formula	symmetry	method	remark	V/N [Å3/atom]
Ga5 Sb3 Se3	Pmm2, #25	PET-OMAD-S (machine-learned potential)	-	27.7
Ba3 N1 Na1	P63/mmc, #194	PET-OMat-S (machine-learned potential)	-	43.7
ScCu2Al3	P6/mmm	r2SCAN meta-GGA	-	15.6
Cd2 Mg2 S1 Se3	Cm, #8	r2SCAN meta-GGA	-	26.6
CaMgAg5	I-4m2	HSE12s	-	20.6
Bi5 Pd2 Sb1 Zr4	Fmm2, #42	r2SCAN meta-GGA	-	24.0
Bi6 S1 Sb4 Se1	C2/m, #12	SOGGA	-	29.0
Re4 Si2 Y1	P42/mnm, #136	DFT (PBEsol)	-	15.8
Cu4 La3 Ru2	C2/m, #12	DFT (PBEsol)	-	20.0
Cu1 Pt1 Ta1 Zn1	F-43m, #216	PET-MAD-S 1.6 (machine-learned potential)	-	14.8
Ti2WCu	P4/mmm	EAM (force field)	doubtful: it relaxed to a cell whose proportions differ from the given one's by over 8%	15.8
LaGd3Cd12	P-6m2	r2SCAN meta-GGA	-	24.2